DFT results

r2SCAN+rVV10 gives the (111) surface of YPt [Pm-3m] an E_vac − E_F of 3.29 eV. VASP (HSE06) predicts that ⅔ H + ⅓ Cl on Si(111) at −1% strain has an ionisation potential I_p of 5.45 eV and an E_vac − E_CBM of 4.38 eV. DFT-PBE predicts that the (10-13) face of BaY2Ga6 [No. 191] has an E_vac − E_F of 3.64 eV. DFT-PBE predicts that a −2% strained surface of H2N–Si–NH–Si–OH dimers has a strain and crowding energy E_strain+crowding of 0.11 eV per dimer. DFT-r2SCAN gives LiInTe2O8 [No. 15] a volumetric mass density of 6.03 g/cm³, an E_compound − E_competing phases of 1 meV/atom and a cohesive energy of 4.00 eV atom⁻¹. r2SCAN+rVV10 predicts that TlBiO2(NO3)2 [No. 2] has a mean atomic volume of 12.2 Å³/atom. r2SCAN+rVV10 predicts that Tl2SnCl6 [No. 225] has an electron effective mass for density of states calculations of 0.44 m0, an electron effective mass in the lightest direction of 0.45 m0, an effective electron mass m_n* in the direction of largest mass of 0.45 m0, an energy separation to the next conduction band at the CBM of 4.34 eV, a hole density-of-states effective mass of 5.67 m0 and a lowest hole effective mass in any crystal direction of 1.53 m0. DFT-HSE06 predicts that Ra2DyNbO6 [No. 225] (remark: 4f levels left out) has a computed minimum direct energy gap of 4.60 eV. DFT-r2SCAN gives Ca2Si3 [No. 63] a volumetric mass density of 2.53 g/cm³, an E_compound − E_competing phases of 17 meV/atom, a cohesive energy of 4.12 eV atom⁻¹ and a total DOS at the Fermi energy of 0.29 per eV per atom. DFT-HSE06 gives four-coordinate vacancy with Nb and Mg neighbors in HfO2 (Δμ(O) = −1.8 eV) a thermal trap depth of the first electron of 2.30 eV, a photoionization energy of the first trapped electron of 3.37 eV and an effective Hubbard U of the defect of 0.582 eV. DFT-r2SCAN gives ZrPt5P [No. 123] a computed bandgap of 0.00 eV. DFT-r2SCAN predicts that a H interstitial in Mg2HfZrAs4 [No. 119] has a binding energy of an extra hydrogen atom to the host lattice of -1.13 eV, a relaxation volume Ω_rel of an interstitial hydrogen atom of 2.6 Å^3 and a Δμ_tot of the cell upon incorporation of a single H atom of 0.00 μB. r2SCAN+rVV10 predicts that NbOF3 [No. 63] has a mean atomic volume of 12.8 Å³/atom. r2SCAN+rVV10 predicts that Ba2Ru2HgAs2 [P21/m] has a net magnetization of 0.00 Bohr magnetons per atom. VASP (PBE, half hole) predicts that F–Si–Si–Cl dimers at +1% strain has a ΔE_B(Si 2p) of the left atom of 1.02 eV and a ΔBE(Si 2p, right atom) of 0.72 eV. DFT-r2SCAN gives UAl4 [No. 139] a mean atomic volume of 19.6 Å³/atom.